At the rev-vdW-DF2 level, O in place of one Ti atom 1.8 Å below the Si-terminated C54-TiSi2(111) surface (axes a < b < c, O relaxes off the site) (remark: the clean surface is partly reconstructed; metastable, as the impurity lies over 1 eV lower away from the site) shows a height of the oxygen atom over the uppermost atoms of the pristine surface of -2.12 Å, an off-site relaxation distance of oxygen of 1.46 Å, a shortest O–Si distance of 1.78 Å, a shortest O–Ti distance of 2.11 Å, an O Bader charge of -1.56 e and a maximum atomic displacement d_max in the host of 0.35 Å.
At the rev-vdW-DF2 level, W(110) with adsorbed SiHCl (remark: some starts fell apart, so it may be short-lived) shows a net charge of the adsorbed species by Bader analysis of -0.46 e, a ΔΦ_ads at an area of 1.14 nm² per adsorbate of 0.13 eV and a highest harmonic wavenumber of the adsorbate of 1611 cm^-1.
At the DD-r2SCAN level, an oxygen-site vacancy paired with titanium replacing hafnium (V_O–Ti_Hf) in hafnium oxide (Pca2_1) (ground-state structure at each charge state q) (remark: not checked against measurements) shows a V_rel (q = +2, E_F = VBM) of -4.7 Å^3, a relaxation volume for q = +2, E_F at the CBM of -1.0 Å^3, a sensitivity of the defect formation energy to biaxial tensile strain in the (001) plane, charge state +2, electron chemical potential at the VBM of 21 meV/% and a formation energy change per unit tensile strain under [100] uniaxial stress, q = +2, E_F at the valence band maximum of -12 meV/%.
According to r2SCAN+rVV10//rev-vdW-DF2, cyclo[CH(SiCl2)CHCHCHCH] adsorbed on Ni/Si-terminated NiSi(111) (remark: the same calculation in rev-vdW-DF2 missed its lab check) has a ΔE_f [HCl(g)/SiH4(g)/CH4(g)/H2(g) reference] of 2.28 eV.
According to PBEsol, (Zn, Ta) co-doped SrTiO3 perovskite (1 Zn and 2 Ta on Ti sites per 4 f.u.) (zero-stress geometry in P1, lowest-energy atomic arrangement found, axes chosen so that a_pc ≤ b_pc ≤ c_pc) (remark: not checked against measurements; functionals disagree on whether it's polar; the cell is polar, so this may be a frozen ferroelectric's response; omits the quantum motion that keeps real SrTiO3 non-polar; includes local shifts around the defects) has an ionic dipole moment per unit volume from formal charges of 4.6 μC cm⁻².
At the HISS level, an O vacancy near the interface of amorphous HfO2 on amorphous InGaZnO4 (1.0 Å into the amorphous InGaZnO4 from interface 1, total charge +1, reaction: H in the O vacancy → the vacancy + H on a nearby anion) (remark: one path at one site in one model; may include a change elsewhere in the stack; the products have a lower arrangement; not checked against measurements) shows a reverse activation energy of 1.04 eV and a reaction energy of -0.26 eV.
According to PBEsol on r2SCAN+rVV10 geometries, a V_Ga–O_N defect pair at the 180° domain wall on the (10-10) plane of wurtzite GaN (zigzag IDB* with a defect of charge -2 per 99 Å² of wall, located at (0.333, 0.667, 0) and (-0.333, 0.333, 0) in non-polar parent coordinates) (remark: not checked against measurements; uncorrected for its images' field, which can attract the wall) has a binding energy of the defect to the domain wall, positive for attraction of 0.652 eV and an absolute value of the defect energy difference between the two domains of 0.000 eV.
At the HSE06 level, As on S's site in free-standing monolayer 1T-HfS2 (remark: such sites, shapes and spins missed their lab check) shows a total magnetic moment (spin only) in charge state +2 of 1 Bohr magnetons, an As–S bond length to the nearest neighbor (q = +2) of 2.30 Å, a Bader net charge on arsenic in charge state +2 of -0.03 e, a total magnetic moment (spin only) in charge state +1 of 0.0 Bohr magnetons, an As–S bond length to the nearest neighbor (q = +1) of 2.32 Å and a Bader net charge on arsenic in charge state +1 of -0.53 e.
According to ωB97X-D3(BJ), gaseous InH⁻ (doublet, anion of: indium monohydride) has a Hirshfeld charge of the indium atom of -0.70 e, a Hirshfeld charge of the hydrogen atom of -0.29 e, a Hirshfeld spin population ρ_spin(In) of 0.97 and a Hirshfeld spin population ρ_spin(H) of 0.03.
According to r2SCAN ΔSCF on r2SCAN+rVV10 geometries, a surface N atom (bonded to 4 Ga; 2.5 Å below the surface's top heavy atom; one of 6 alike) of GaN(10-10), with one F on each top Ga and one H on each top N (remark: its lab check passed, but had no case like this) has a binding energy E_b of the nitrogen 1s level with respect to the vacuum level on a scale anchored to one measured peak of 403.87 eV, a N 1s chemical shift referenced to the substrate's own N 1s line of 0.15 eV, an initial-state term of ΔE_B(N 1s) relative to the substrate line of -0.08 eV and a core-hole screening contribution to the N 1s BE shift relative to the substrate signal of 0.23 eV.
According to r2SCAN ΔSCF, an oxygen-site vacancy paired with nitrogen replacing oxygen (V_O–N_O) in zircon-type hafnium silicate (charge -1, atom: N with 1 Si at 1.67 Å and 2 Hf at 2.03 to 2.11 Å, part of the defect) (remark: such values missed their lab check) has a N 1s BE shift referenced to the nitrogen-on-oxygen defect with charge -1 of 0.24 eV, a N 1s BE shift due to initial-state effects, relative to the N-on-O defect at q = -1 of 0.30 eV and a final-state relaxation contribution to the N 1s BE shift (reference: N on the O sublattice at charge -1) of -0.06 eV.
At the transition-state theory on ωB97M-V//r2SCAN+rVV10 level, the reaction Si2H6(g) + H* → Si2H5* + H2(g) (exchange with a surface group; the molecule's Si atom gives one of its own H atoms to the leaving group, and takes the surface's) at a surface Ge atom next to Ge on H-covered Si(001)-2×1 (2.36 nm² cell) (remark: not checked against measurements) shows a lg(r/s⁻¹) per free surface site, gas → TS, 1 Torr, 400 °C of -10.3, a lg(r/s⁻¹) per free surface site, gas → TS, 1 Torr, 600 °C of -7.1, a lg(r/s⁻¹) per free surface site, gas → TS, 1 Torr, 800 °C of -4.9, a lg(r/s⁻¹) per free surface site, gas → TS, 1 Torr, 1000 °C of -3.5, a log10(k/s⁻¹) from the adsorbed state at 400 °C of -3.1 and a log10(k/s⁻¹) from the adsorbed state at 600 °C of 0.8.
At the LAK on r2SCAN geometries level, an O atom (bonded to 3 Ga at 1.88 to 2.05 Å) in amorphous InGaO_x (In/Ga = 1/5) (defect-free quenched configuration #1) (remark: such values missed their lab check; a learned potential made the glass) shows a ¹⁷O quadrupole coupling constant (C_Q) of 2.89 MHz.
At the PBEsol level, hafnium-alloyed rutile TiO2 containing 1 Hf in place of Ti per 8 formula units (P1 phase under (001) epitaxial strain of +2%, referred to ideal rutile axes a ≤ b) (remark: not checked against measurements) shows an a of 4.724 Å, a lattice parameter b of 4.724 Å, a c-axis length of 2.947 Å, a volume per f.u. of 32.87 Å^3 and a largest departure of a unit-cell angle from 90° of 0.7 degrees.
According to PBE0-D3(BJ)//ωB97X-D3(BJ), the gas-phase dissociative electron attachment e⁻ + BMeF → BF + CH3⁻ (remark: not checked against measurements) has a thermochemical onset at 0 K of 2.47 eV.
At the r2SCAN+rVV10 level, Fe on W's site beside an adatom of H in free-standing monolayer 2H-WSe2 (remark: the same atoms are lower as another defect; such values missed their lab check) shows a (+/0) level relative to the valence band maximum of 0.25 eV, a (+/0) level's depth below the conduction band minimum of 1.45 eV, a vacuum-referenced (+1/0) charge transition level of -5.09 eV, a (0/-) level relative to the valence band maximum of 1.11 eV, a (0/-) level's depth below the conduction band minimum of 0.59 eV and a vacuum-referenced (0/-1) charge transition level of -4.24 eV.